formula; space group; case; functional; result
Y₂Br₃(20-1) slab; C2/m; -; band alignment in G0W0 (on r2SCAN's bands); "ionization energy (G0W0) 4.41 eV; depth of the G0W0 conduction band minimum below the vacuum level at the most stable surface 3.03 eV"
Ti2SiB; P63/mmc; -; r²SCAN; formation energy -0.53 eV atom⁻¹
Ni5Pt; Cmmm; -; r²SCAN; "D_calc 11.83 g/cm3; energy relative to the most stable decomposition products 8 meV atom⁻¹; cohesive energy per atom 4.88 eV atom⁻¹; density of states at the Fermi energy 1.22 per eV per atom"
Ag₂HgSiTe₄; I-42m; -; HSE06; "HSE06 hole complexity factor 0.7; mh* in the lightest direction (HSE06) 0.47 m_0; HSE06-calculated hole mass mh along the highest-mass direction 0.49 m_0; smallest HSE06 direct gap between the top two valence bands near the band edge 0.06 eV; assured Nv*K* for holes (HSE06) 0.7; assured hole density-of-states effective mass (HSE06) 0.36 m_0"
orthorhombic NaTaO₃; Pnma; -; a fit to the RPA's screening (on r2SCAN's bands); range-separation parameter of the model dielectric function 1.34 Å⁻¹
CsBaBi; Pnma; -; r2SCAN+rVV10; volume 49.3 Å3/atom
PaTaO₅; C2/c; H interstitial (Hᵢ); r2SCAN, against HSE06's band edges; "donor level below the CBM 0.63 eV; ionization energy of the deepest defect level, measured from the nearer band edge 0.63 eV; energy of the defect's acceptor level (E_VBM = 0) 3.92 eV; defect formation energy of interstitial hydrogen in the +1 charge state for EF at the top of the valence band -2.22 eV"
PdSnSe₂(100) slab; C2/m; -; r2SCAN+rVV10; WF 4.83 eV